Ca3Sn2Sb2Te2 (space group P-3m1) by r²SCAN+rVV10 → magnetization M 0.00 μB/atom
K2CuP (space group Cmcm) by r²SCAN+rVV10 → magnetization M 0.00 μB/atom
Ba4Ti8As8O3 (space group P4/mmm) by r²SCAN → magnetization M 0.00 μB/atom
garnet-type Li3La3Te2O12 by HSE → magnetization M 0.00 μB/atom
CuSi4P3 (space group Cm) by r²SCAN → magnetization M 0.00 μB/atom
BaCa7Mn15BeP16 (space group P3m1) by r²SCAN → magnetization M 0.00 μB/atom
PbTiGe4O12 (space group P-31m) by r²SCAN+rVV10 → magnetization M 0.00 μB/atom
Fe3Ga2 (space group P4/mmm) by r²SCAN → magnetization M 0.00 μB/atom
Ta5Au4C3 (space group P3m1) by r²SCAN → magnetization M 0.00 μB/atom
Hf3Pd2CuInSn2 (space group P3m1) by r²SCAN → magnetization M 0.00 μB/atom
RbLi2Bi3Se6 (space group C2/m) by r²SCAN+rVV10 → magnetization M 0.00 μB/atom
La5AlS4 (space group I4/m) by GGA-PBEsol → magnetization M 0.00 μB/atom